One impact of a neutral 15 eV Ar atom on initially bare Si(100), with buckled dimers (p(2×2)), after adding 10.2 Cl per nm² (incident along the normal, on a line that passes 1.55 Å from Cl 0.7 Å below the top and 1.81 Å from Cl 1.9 Å below the top, slab at 0 K, at the moment of the greatest force on the projectile) was studied in RPBE on r²SCAN geometries (remark: not checked against measurements; one trajectory, not a mean), where its potential energy with respect to the substrate at rest and the projectile at infinite separation equals 4.17 eV.

Within r²SCAN+rVV10 on r²SCAN geometries, one impact of a neutral 25 eV Br atom on structurally rearranged model of a-Si3N4 with F and NH species (incident along the normal, aimed at a point 0.1 Å from the highest Si atom, on a line that passes 0.69 Å from F 0.6 Å above the top and 0.10 Å from Si 0.8 Å below the top, slab at 0 K, at the moment of the greatest force on the projectile) (remark: not checked against measurements; one trajectory, not a mean; a learned potential made the glass) is found to have a potential energy with respect to the substrate at rest and the projectile at infinite separation of 4.82 eV.

Within r2SCAN meta-GGA, one impact of a neutral 50 eV Ar atom on α-cristobalite SiO2(101) with 2.4 OSiMe3 and 2.4 OH per nm² (incident along the normal, on a line that passes 1.79 Å from H 0.4 Å above the top and 1.19 Å from H 0.1 Å below the top, slab at 0 K, at the moment of the greatest force on the projectile) (remark: not checked against measurements; one trajectory, not a mean) is found to have a potential energy with respect to the substrate at rest and the projectile at infinite separation of 24.61 eV.

One impact of a neutral 25 eV Ar atom on aminated monoclinic HfO2(001), with 3.8 bridging NH2 and 3.8 bridging OH per nm² (incident along the normal, aimed at a point 0.1 Å from the highest Hf atom, on a line that passes 1.90 Å from H 1.2 Å above the top and 1.82 Å from N 0.4 Å above the top, slab at 0 K, at the moment of the greatest force on the projectile) was studied in RPBE on r²SCAN geometries (remark: not checked against measurements; one trajectory, not a mean), where its potential energy with respect to the substrate at rest and the projectile at infinite separation equals 19.91 eV.